Hf5Ge3 [P63/mcm], (0001) surface by DFT-PBEsol → vacuum work function 3.57 eV